Calculated properties

crystal & space group & theory & remark & enthalpy of formation [eV/atom] \\
\hline
ordered In$_{1.5}$Al$_{0.5}$S$_3$ & Cm & HSE06+D3(BJ) & - & -0.9 \\
Br4 In2 Na1 Rb1 & P2/m & PBEsol & - & -1.2 \\
Pt3 Ti5 & P4/mmm & r2SCAN & - & -0.8 \\
Cu1 Ir3 Y2 & R$\bar{3}$m & PBEsol & - & -0.7 \\
Mg1 Se1 Te3 Zn3 & Pmm2 & PET-OMat-S (machine-learned potential) & - & -0.6 \\
SnHg2TeSSe & P21 & PBEsol & - & -0.2 \\
Ba2CoSi & R3m & PBEsol & - & -0.2 \\
CuCdSn2Sb4 & I-4 & PET-OMat-S (machine-learned potential) & - & 0.0 \\
Al5 Cu1 Y1 & P4/mmm & r²SCAN+rVV10 & - & -0.3 \\
Ba6 Mo1 O12 W1 & R$\bar{3}$ & mBEEF & - & -2.9 \\
ordered Mg$_{0.5}$Cd$_{0.5}$Se & I$\bar{4}$2d & HSE06 & - & -1.1 \\
Ag2 Cd1 Si1 Te4 & I$\bar{4}$2m & BLYP & doubtful: it includes the strain energy of another functional's geometry & -0.1 \\
O6 Ti1 Zr5 & P$\bar{6}$ & MACE-MPA-0 (machine-learned potential) & - & -2.5 \\
Cd2SnS3 & Immm & r2SCAN & - & -0.6 \\
Pd1 Ti1 Zr1 & P4/mmm & r²SCAN+SOC & - & -0.5 \\
C6 Nb5 V1 & P$\bar{3}$m1 & PBEsol & - & -0.6 \\
Cu1 Ga1 Y2 & Fm$\bar{3}$m & PET-OMAD-S (machine-learned potential) & - & -0.4 \\
Mg1 O6 Sc2 Si1 & R3 & r²SCAN+D3(BJ)-ATM & doubtful: it includes the strain energy of another functional's geometry & -3.4 \\
Ni3 O6 Pt1 & R3 & HSE06 & - & -1.0 \\
SrZnO2 & Cmcm & optB88-vdW & - & -2.5 \\
Hf1 S6 Se2 Ti1 Zr2 & Cm & MACE-MPA-0+D3(BJ) (machine-learned potential) & - & -1.5 \\
Ga1 Hg2 K1 Te4 & I$\bar{4}$2m & MACE-MPA-0 (machine-learned potential) & - & -0.4 \\
scandium(III) phosphate (ScPO$_4$) & P2$_1$/c & LDA & - & -2.9 \\
Al4 Ga3 In1 N8 & P3m1 & r2SCAN & - & -1.0 \\
Ca1 Ge2 Ni1 Ru1 & I$\bar{4}$m2 & r2SCAN & - & -0.6 \\
As6 Ga5 In1 & P$\bar{4}$m2 & r2SCAN & - & -0.4 \\
Bi1 Cs2 La1 S4 & P2/m & PBEsol & - & -1.4 \\
S2 Sn1 Te2 Ti1 & P3m1 & rVV10 & - & -0.6 \\
Cu1 Pt2 Zn1 & Pmm2 & PBEsol & - & -0.3 \\
Al1 Pt2 Ta1 & P4/mmm & HSE06 & - & -0.9 \\
La3 Sb4 Sc4 Y1 & I4mm & r2SCAN & - & -1.0 \\
Be2CdS2Se & Cmc21 & LDA & - & -0.9 \\